DFT results

Al-terminated Al$_{3}$Ti(110) with one Ti atom 4.0 Å below the surface replaced by Ge, Ge does not stay on-site when relaxed; r²SCAN+rVV10 on rescaled rev-vdW-DF2 geometries (remark: the same calculation in rev-vdW-DF2 missed its lab check on pure metals); substitution energy E$_{sub}$ (Ge on the Ti site, elemental solid reference states) 2.32 eV
one I atom filling a single Si vacancy in the top atomic layer of the Si-terminated (111) facet of NiSi$_{2}$, I does not stay on-site when relaxed; r²SCAN+rVV10 on rescaled rev-vdW-DF2 geometries (remark: the same calculation in rev-vdW-DF2 missed its lab check on pure metals); substitutional formation energy E$_{f}$ (μ_I from gaseous HI minus 1/2 H$_{2}$, μ_Si from bulk solid Si) -0.41 eV; segregation energy ΔE$_{seg}$ referenced to a like site 4.6 Å beneath the surface (negative values favour this site) -5.16 eV
P substituting for one Rh atom at a depth of 1.8 Å in Rh(100); BEEF-vdW on rescaled rev-vdW-DF2 geometries (remark: the same calculation in rev-vdW-DF2 missed its lab check on pure metals; metastable, as the impurity lies lower away from the site); P-on-Rh defect formation energy E$_{f}$ (chemical potentials: gas-phase PH$_{3}$ − 3/2 H$_{2}$ for P, elemental solid for Rh) -0.67 eV; segregation energy ΔE$_{seg}$ referenced to a like site 3.7 Å beneath the surface (negative values favour this site) -0.46 eV
Co/Si-terminated CoSi$_{2}$(110) with one outermost Co atom replaced by B; rev-vdW-DF2 (remark: this method missed its lab check on pure metals); E$_{f}$(B_Co) vs. BH$_{3}$(g) − 3/2 H$_{2}$(g) and FM solid Co 0.35 eV; segregation energy ΔE$_{seg}$ referenced to a like site 3.8 Å beneath the surface (negative values favour this site) -0.26 eV
Al-terminated θ-CuAl$_{2}$(001) with one Cu atom 3.5 Å below the surface replaced by As; r²SCAN+rVV10 on rescaled rev-vdW-DF2 geometries (remark: the same calculation in rev-vdW-DF2 missed its lab check on pure metals); As-on-Cu defect formation energy E$_{f}$ (chemical potentials: gas-phase AsH$_{3}$ − 3/2 H$_{2}$ for As, elemental solid for Cu) 1.03 eV
substitutional F at the Si site 5.1 Å below the Si/Ti-terminated Ti$_{5}$Si$_{3}$(0001) surface, F does not stay on-site when relaxed; RPBE on rescaled rev-vdW-DF2 geometries (remark: the same calculation in rev-vdW-DF2 missed its lab check on pure metals; run without spin, though it may be magnetic); substitutional formation energy E$_{f}$ (μ_F from gaseous HF minus 1/2 H$_{2}$, μ_Si from bulk solid Si) 2.63 eV
B substituting for one Ru atom at a depth of 2.3 Å in Ru(10$\bar{1}$1); RPBE on rescaled rev-vdW-DF2 geometries (remark: the same calculation in rev-vdW-DF2 missed its lab check on pure metals; a host atom moved far off its site); B-on-Ru defect formation energy E$_{f}$ (chemical potentials: gas-phase BH$_{3}$ − 3/2 H$_{2}$ for B, elemental solid for Ru) 0.79 eV; segregation energy ΔE$_{seg}$ referenced to a like site 4.4 Å beneath the surface (negative values favour this site) -0.25 eV
substitutional Ag on the Si site 0.6 Å below the Ni-terminated δ-Ni$_{2}$Si(100) surface, indices refer to a cell with b < a < c; rev-vdW-DF2 (remark: this method missed its lab check on pure metals; the clean slab may be magnetic); substitution energy E$_{sub}$ (Ag on the Si site, elemental solid reference states) 2.42 eV
S substituting for one Ir atom at a depth of 4.4 Å in Ir(111); rev-vdW-DF2 (remark: this method missed its lab check on pure metals); S-for-Ir substitutional energy with μ(S) = E(H$_{2}$S, gas) − E(H$_{2}$, gas) and μ(Ir) = E(solid Ir) per atom 2.31 eV
As substituting for one Ti atom at a depth of 4.5 Å in Ti(0001); rev-vdW-DF2 (remark: this method missed its lab check on pure metals; magnetic, but relaxed without spin); As-on-Ti defect formation energy E$_{f}$ (chemical potentials: gas-phase AsH$_{3}$ − 3/2 H$_{2}$ for As, elemental solid for Ti) -2.72 eV
Si-terminated PtSi(011) with one Pt atom 4.0 Å below the surface replaced by Ga, indices refer to a cell with b < a < c; RPBE on rescaled rev-vdW-DF2 geometries (remark: the same calculation in rev-vdW-DF2 missed its lab check on pure metals); Ga-on-Pt defect formation energy E$_{f}$ (chemical potentials: gas-phase GaH$_{3}$ − 3/2 H$_{2}$ for Ga, elemental solid for Pt) 1.38 eV
Al-terminated RuAl(100) with one Ru atom 1.3 Å below the surface replaced by H, H sits at the side of the vacancy, whose formation is included; rev-vdW-DF2 (remark: this method missed its lab check on pure metals); substitution energy (H taken from gaseous ½ H2, Ru returned to solid Ru) 1.34 eV; segregation energy ΔE$_{seg}$ referenced to a like site 4.3 Å beneath the surface (negative values favour this site) -0.06 eV
substitutional H at the Al site 2.1 Å below the Al/Ni-terminated NiAl(110) surface, H sits at the side of the vacancy, whose formation is included; r²SCAN+rVV10 on rescaled rev-vdW-DF2 geometries (remark: the same calculation in rev-vdW-DF2 missed its lab check on pure metals); substitution energy (H taken from gaseous ½ H2, Al returned to solid Al) 2.70 eV; segregation energy ΔE$_{seg}$ referenced to a like site 4.2 Å beneath the surface (negative values favour this site) -0.10 eV
Si-terminated tetragonal WSi$_{2}$(112) with one W atom 1.2 Å below the surface replaced by Pt; RPBE on rescaled rev-vdW-DF2 geometries (remark: the same calculation in rev-vdW-DF2 missed its lab check on pure metals); substitution energy E$_{sub}$ (Pt on the W site, elemental solid reference states) -0.03 eV; segregation energy ΔE$_{seg}$ referenced to a like site 5.1 Å beneath the surface (negative values favour this site) -1.00 eV
Si-terminated TaSi$_{2}$(10$\bar{1}$2) with one Ta atom 0.8 Å below the surface replaced by Ni; RPBE on rescaled rev-vdW-DF2 geometries (remark: the same calculation in rev-vdW-DF2 missed its lab check on pure metals); energy change on replacing one Ta with Ni (solid Ta and ferromagnetic solid Ni reservoirs) 0.74 eV; segregation energy ΔE$_{seg}$ referenced to a like site 4.2 Å beneath the surface (negative values favour this site) -1.52 eV
Si-terminated IrSi(011) with one Ir atom 0.8 Å below the surface replaced by C, cell edges b₀ < a₀ < c₀, C sits off the site in the optimized structure; r²SCAN+rVV10 on rescaled rev-vdW-DF2 geometries (remark: the same calculation in rev-vdW-DF2 missed its lab check on pure metals); ΔE$_{sub}$ for C replacing Ir, with μ(C) = E(CH$_{4}$, gas) − 2 E(H$_{2}$, gas) and μ(Ir) = E(solid Ir) per atom 4.35 eV
Mo in place of one Ta atom in the top plane of the Ta(110) surface; RPBE on rescaled rev-vdW-DF2 geometries (remark: the same calculation in rev-vdW-DF2 missed its lab check on pure metals); substitution energy E$_{sub}$ (Mo on the Ta site, elemental solid reference states) -0.20 eV; segregation energy ΔE$_{seg}$ referenced to a like site 4.6 Å beneath the surface (negative values favour this site) 0.17 eV
substitutional In at the Al site 4.1 Å below the Al/Co-terminated CoAl(110) surface; r²SCAN+rVV10 on rescaled rev-vdW-DF2 geometries (remark: the same calculation in rev-vdW-DF2 missed its lab check on pure metals; the slab may have a lower magnetic state); In-on-Al defect formation energy E$_{f}$ (chemical potentials: gas-phase InH$_{3}$ − 3/2 H$_{2}$ for In, elemental solid for Al) 0.26 eV
Si-terminated tetragonal MoSi$_{2}$(112) with one Mo atom 5.0 Å below the surface replaced by P; r²SCAN+rVV10 on rescaled rev-vdW-DF2 geometries (remark: the same calculation in rev-vdW-DF2 missed its lab check on pure metals); P-on-Mo defect formation energy E$_{f}$ (chemical potentials: gas-phase PH$_{3}$ − 3/2 H$_{2}$ for P, elemental solid for Mo) 5.02 eV
Mo in place of one Ir atom 0.3 Å below the Al/Ir-terminated IrAl(110) surface; RPBE on rescaled rev-vdW-DF2 geometries (remark: the same calculation in rev-vdW-DF2 missed its lab check on pure metals; run without spin, though it may be magnetic); substitution energy E$_{sub}$ (Mo on the Ir site, elemental solid reference states) 1.98 eV; segregation energy ΔE$_{seg}$ referenced to a like site 4.4 Å beneath the surface (negative values favour this site) -0.15 eV
O in place of one Ti atom 1.0 Å below the Si-terminated C54-TiSi2(111) surface, axes a < b < c, O relaxes off the site; RPBE on rescaled rev-vdW-DF2 geometries (remark: the same calculation in rev-vdW-DF2 missed its lab check on pure metals; the clean surface is partly reconstructed); O-for-Ti substitutional energy with μ(O) = E(H$_{2}$O, gas) − E(H$_{2}$, gas) and μ(Ti) = E(solid Ti) per atom 1.56 eV; segregation energy ΔE$_{seg}$ referenced to a like site 4.7 Å beneath the surface (negative values favour this site) -2.24 eV
Ga-doped Al(111) (one substitutional Ga in the topmost layer); rev-vdW-DF2 (remark: this method missed its lab check on pure metals); Ga-on-Al defect formation energy E$_{f}$ (chemical potentials: gas-phase GaH$_{3}$ − 3/2 H$_{2}$ for Ga, elemental solid for Al) -1.61 eV; segregation energy ΔE$_{seg}$ referenced to a like site 4.7 Å beneath the surface (negative values favour this site) -0.22 eV
Ru substituting for one Mo atom at a depth of 2.5 Å in Mo(111); r²SCAN+rVV10 on rescaled rev-vdW-DF2 geometries (remark: the same calculation in rev-vdW-DF2 missed its lab check on pure metals); substitution energy E$_{sub}$ (Ru on the Mo site, elemental solid reference states) 0.53 eV; segregation energy ΔE$_{seg}$ referenced to a like site 5.2 Å beneath the surface (negative values favour this site) -0.05 eV
one magnesium atom replacing a host atom 4.0 Å beneath the (0001) face of ferromagnetic cobalt; rev-vdW-DF2 (remark: this method missed its lab check on pure metals); substitution energy of Mg for Co relative to solid Mg and ferromagnetic bulk Co 0.73 eV
F_Si in CsCl-type RuSi(110) (Ru/Si termination, site depth 4.2 Å); rev-vdW-DF2 (remark: this method missed its lab check on pure metals); substitutional formation energy E$_{f}$ (μ_F from gaseous HF minus 1/2 H$_{2}$, μ_Si from bulk solid Si) 3.70 eV
one rhodium atom incorporated on the scandium sublattice of Al$_{3}$Sc at 2.6 Å below the Al/Sc-terminated (111) face; BEEF-vdW on rescaled rev-vdW-DF2 geometries (remark: the same calculation in rev-vdW-DF2 missed its lab check on pure metals); substitution energy E$_{sub}$ (Rh on the Sc site, elemental solid reference states) 0.28 eV; segregation energy ΔE$_{seg}$ referenced to a like site 4.9 Å beneath the surface (negative values favour this site) -0.62 eV
substitutional Ge at the Co site 4.3 Å below the Co/Si-terminated CoSi(100) surface; rev-vdW-DF2 (remark: this method missed its lab check on pure metals; the clean slab may be magnetic); substitution energy of Ge for Co relative to solid Ge and ferromagnetic bulk Co 3.54 eV
one O atom filling a single Sc vacancy in the top atomic layer of the Sc-terminated (010) facet of ScSi, axes c < a < b, O relaxes off the site; RPBE on rescaled rev-vdW-DF2 geometries (remark: the same calculation in rev-vdW-DF2 missed its lab check on pure metals; run without spin, though it may be magnetic; metastable, as the impurity lies lower away from the site); O-for-Sc substitutional energy with μ(O) = E(H$_{2}$O, gas) − E(H$_{2}$, gas) and μ(Sc) = E(solid Sc) per atom 1.42 eV; segregation energy ΔE$_{seg}$ referenced to a like site 4.8 Å beneath the surface (negative values favour this site) -1.11 eV
substitutional Mo at the Ni site 0.1 Å below the Ni/Si-terminated NiSi(010) surface, indices refer to a cell with b < a < c; BEEF-vdW on rescaled rev-vdW-DF2 geometries (remark: the same calculation in rev-vdW-DF2 missed its lab check on pure metals); substitution energy of Mo for Ni relative to solid Mo and ferromagnetic bulk Ni 1.29 eV; segregation energy ΔE$_{seg}$ referenced to a like site 5.0 Å beneath the surface (negative values favour this site) -0.28 eV
Al-terminated Al$_{3}$Ta(110) with one Ta atom 4.0 Å below the surface replaced by P, P does not stay on-site when relaxed; r²SCAN+rVV10 on rescaled rev-vdW-DF2 geometries (remark: the same calculation in rev-vdW-DF2 missed its lab check on pure metals); P-on-Ta defect formation energy E$_{f}$ (chemical potentials: gas-phase PH$_{3}$ − 3/2 H$_{2}$ for P, elemental solid for Ta) 2.31 eV
C in place of one Rh atom 0.5 Å below the Si-terminated MnP-type RhSi(011) surface, axes b < a < c, C relaxes off the site; BEEF-vdW on rescaled rev-vdW-DF2 geometries (remark: the same calculation in rev-vdW-DF2 missed its lab check on pure metals); ΔE$_{sub}$ for C replacing Rh, with μ(C) = E(CH$_{4}$, gas) − 2 E(H$_{2}$, gas) and μ(Rh) = E(solid Rh) per atom 4.80 eV
Al/Rh-terminated RhAl(110) with one outermost Al atom replaced by P; RPBE on rescaled rev-vdW-DF2 geometries (remark: the same calculation in rev-vdW-DF2 missed its lab check on pure metals); P-on-Al defect formation energy E$_{f}$ (chemical potentials: gas-phase PH$_{3}$ − 3/2 H$_{2}$ for P, elemental solid for Al) 0.77 eV; segregation energy ΔE$_{seg}$ referenced to a like site 4.3 Å beneath the surface (negative values favour this site) -1.48 eV